Computed values

According to HSE06, an O vacancy plus F close to the interface between amorphous Al2O3 and β-phase Ga2O3(-201) (depth 3.3 Å in β-Ga2O3 (from interface 1)) (remark: one site in one model) has a total spin moment in charge state +1 of 0.00 μB, a closest-neighbor bond length of the F atom, to Ga, charge state +1 of 1.919 angstrom and an IAO atomic charge of F for the defect in charge state +1 of -0.46 e.
At the HSE06 level, an O-vacancy center near the dielectric/semiconductor interface of HfO2/SiO2/s-Si0.75Ge0.25(001) (strained to Si) (1.3 Å deep in a-SiO2 from interface 1 (top (001) surface of Si0.75Ge0.25), 2-fold Si-coordinated site) (remark: one site in one model) shows a total spin moment in charge state 0 of 0.00 μB and a shortest Si–Si internuclear distance across the vacancy with defect charge q = 0 of 2.62 angstrom.
At the HSE06 level, an O-vacancy defect with H and F added, near the a-HfO2/a-SiO2 heterointerface (within non-crystalline HfO2, 1.2 Å from interface no. 1) (remark: one site in one model) shows a total spin moment in charge state +1 of 1 μB and a highest Hirshfeld atomic spin density, on Hf, q = +1 of 0.37 μB.
According to HSE06, defect complex of N_O and H near the interface of amorphous SiO2 on amorphous InGaZnO4 (within non-crystalline InGaZnO4, 6.5 Å from interface no. 1) (remark: one site in one model) has a total spin moment in charge state +1 of 1 μB and a highest Hirshfeld atomic spin density, on N, q = +1 of 0.79 μB.
At the HSE06 level, N on O's site near the interface of Al2O3 on Al0.25Ga0.75N(0001) (1.7 Å into the amorphous Al2O3 from interface 2, the N face, (000-1), of Al0.25Ga0.75N against Al2O3, at a site bonded to 3 Al) (remark: one site in one model) shows a total spin moment in charge state 0 of 1 μB, a closest-neighbor bond length of the N atom, to Al, charge state 0 of 1.907 angstrom, an IAO atomic charge of N for the defect in charge state 0 of -0.74 e and a highest Hirshfeld atomic spin density, on N, q = 0 of 0.76 μB.
According to HSE06, an O vacancy with 2 N in place of 2 O beside it near the interface of amorphous SiO2 on β-Ga2O3(-201) (depth 1.0 Å in β-Ga2O3 (from interface 1)) (remark: one site in one model; the defect moves or rebonds away from this site) has a total spin moment in charge state +1 of 1 μB and a highest Hirshfeld atomic spin density, on N, q = +1 of 0.79 μB.
According to HSE06, interstitial Si near the interface of Si4O5N2 on Si(001) (0.3 Å into the amorphous Si4O5N2 from interface 1, bonded to 1 N + 3 Si at charge +2, bonded to 1 O + 2 Si at charge -2) (remark: one site in one model; the defect moves or rebonds away from this site) has a total spin moment in charge state -2 of 0.00 μB, a closest-neighbor bond length of the Si atom, to O, charge state -2 of 1.693 angstrom and an IAO atomic charge of Si for the defect in charge state -2 of 0.15 e.
At the HSE06 level, an O vacancy with added 2 H near the interface of orthorhombic Hf0.5Zr0.5O2(100) on amorphous SiO2 (5.9 Å into the orthorhombic Hf0.5Zr0.5O2 from interface 1) (remark: one site in one model) shows a total spin moment in charge state +1 of 1 μB and a highest Hirshfeld atomic spin density, on H, q = +1 of 0.17 μB.
At the HSE06 level, Ga interstitial near the amorphous Al2O3/amorphous InGa3Zn2O8 interface (1.3 Å into the amorphous InGa3Zn2O8 from interface 1, bonded to 4 O at charge +3, bonded to 1 Ga + 3 O at charge +1) (remark: one site in one model; the defect moves or rebonds away from this site) shows a total spin moment in charge state +3 of 0.00 μB, a closest-neighbor bond length of the Ga atom, to O, charge state +3 of 1.808 angstrom and an IAO atomic charge of Ga for the defect in charge state +3 of 1.17 e.
At the HSE06 level, N on O's site with added H near the interface of amorphous HfO2 on amorphous InGa3Zn2O8 (0.6 Å into the amorphous InGa3Zn2O8 from interface 1) (remark: one site in one model; the passivant doesn't stay bonded at the defect) shows a total spin moment in charge state +6 of 0.00 μB.
According to HSE06, an O vacancy with added 2 H near the interface of amorphous Al2O3 on ZnO(11-20) (within non-crystalline Al2O3, 0.5 Å from interface no. 1) (remark: one site in one model) has a total spin moment in charge state +2 of 0.00 μB.
At the HSE06 level, substitutional Al on an Zr site near the amorphous ZrO2/amorphous Al2O3 interface (layer: amorphous ZrO2, distance from interface 1: 1.3 Å, bonded atoms: 7 O) (remark: one site in one model) shows a total spin moment in charge state -1 of 0.00 μB, a closest-neighbor bond length of the Al atom, to O, charge state -1 of 1.745 angstrom and an IAO atomic charge of Al for the defect in charge state -1 of 1.30 e.
According to HSE06, a regular Si-Si bond with added OH near the interface of SiO2 on Si0.75Ge0.25(001) strained to Si (1.6 Å from interface 1 on the Si0.75Ge0.25 side) (remark: one site in one model; its depth differs with its charge) has a total spin moment in charge state 0 of 1 μB and a highest Hirshfeld atomic spin density, on Ge, q = 0 of 0.43 μB.
According to HSE06, an O vacancy near the interface of amorphous Al2O3 on bixbyite In2O3(001) (0.0 Å into the amorphous Al2O3 from interface 2, at a site bonded to 2 Al + 2 In) (remark: one site in one model) has a total spin moment in charge state +2 of 0.00 μB and a minimum Al-In distance across the vacancy (q = +2) of 4.32 angstrom.
According to HSE06, an interstitial O atom near the interface of Al2SiO5 with GaN(0001) (5.4 Å into the GaN from interface 2, the N face, (000-1), of GaN against Al2SiO5, bonded to 4 Ga at charge +2, bonded to 3 Ga at charge -2) (remark: one site in one model) has a total spin moment in charge state -1 of 1 μB, a closest-neighbor bond length of the O atom, to Ga, charge state -1 of 1.806 angstrom, an IAO atomic charge of O for the defect in charge state -1 of -0.71 e and a highest Hirshfeld atomic spin density, on N, q = -1 of 0.53 μB.
At the HSE06+D3(BJ) level, the oxygen interstitial (O_i) in the vicinity of the monolayer MoS2/a-HfO2 interface (5.5 Å from interface 1 in a-HfO2, coordinated by 1 Hf and 1 O in the +1 charge state and by 3 Hf in the -2 charge state) (remark: one site in one model) shows a total spin moment in charge state 0 of 0.00 μB, a nearest-neighbour distance of the O atom (O–O), q = 0 of 1.437 angstrom and an IAO atomic charge of O for the defect in charge state 0 of -0.42 e.